1. tetragonal Nb2IrPd (P4/mmm, No. 123), (110) face, 4.0 Å thin film: r²SCAN calculated bandgap 0.0 eV
2. hexagonal Ti4GaAlN2 (P-6m2, No. 187), neutral v_Ti (site 1 of 2), 32-site supercell, all Δμ = 0 relative to the elemental phases: r²SCAN E_form 3.6 eV